Simulation summary

Boltzmann equation in PET-MAD, on a structure that the potential relaxed and DFT didn't predicts that BaCu2O2 (I4_1/amd) (temperature: 300) has an orientationally averaged κ_ph at T = 300 K from the BTE with MLIP force constants of 2.47 W m⁻¹ K⁻¹, a κ_ph at 300 K along the most thermally conductive direction, from the BTE using a machine learning potential (MLP) of 2.76 W m⁻¹ K⁻¹, a MLIP-BTE phonon thermal conductivity at 300 K, minimised over all directions of 1.88 W m⁻¹ K⁻¹, a lattice thermal conductivity anisotropy ratio κ_max/κ_min at 300 K (BTE, machine-learned potential) of 1.47, a κ_L,avg (300 K, isotopically pure, BTE, MLIP) of 2.48 W m⁻¹ K⁻¹ and a mean frequency-normalised phonon linewidth at 300 K from MLIP-based Boltzmann transport of 4.68 %.
DFT (r2SCAN) gives LiLuMo2O8 (I-4) a volume of 11.8 Å3/atom.
r2SCAN+rVV10 with the gap of HSE06, with independent particles gives Zn5Te4Se (P3m1) a highest principal refractive index n_max (1550 nm) of 2.73.
DFT (r2SCAN) gives Ti2Nb (P6/mmm) a density of 5.87 g cm⁻³, a formation energy with respect to competing phases of 76 meV per atom, a cohesive energy E_c of 5.19 eV atom⁻¹ and a total density of states (TDOS) at E_F of 0.77 per eV per atom.
Boltzmann equation in PET-OMat, on a structure that the potential relaxed and DFT didn't gives NaMoO2 (R-3m) (temperature: 300) a mean frequency-normalised phonon linewidth at 300 K from MLIP-based Boltzmann transport of 1.66 %, a wave-like tunneling fraction of κ_L at 300 K from the Boltzmann transport equation with a machine learning potential of 1.20 %, a four-phonon scattering fraction for heat-carrying phonons at 300 K (BTE, MLIP) of 15.7 % and a phonon mean-free-path at a normalised accumulated thermal conductivity of 0.5 at 300 K (Peierls–Boltzmann equation, ML interatomic potential) of 25.5 nm.
isotropic Eliashberg theory in r2SCAN predicts that SrAlSn (P63/mmc) has a T_c (isotropic Migdal–Eliashberg) of 0.0 K.
r2SCAN+rVV10 predicts that In5Pb2Te2 (P4/nmm) has a net spin moment of 0.00 μB per atom.
DFT (PBEsol) predicts that Nd2BeO3 (Immm) has a volume of 12.7 Å3/atom.